Crystal  Symmetry  Case  Method  Density of states within about 0.2 eV of the Fermi energy [states/eV per atom]
Ti3MnPd4  P4/mmm  -1.6% biaxial strain in the (001) plane  r²SCAN+rVV10  0.539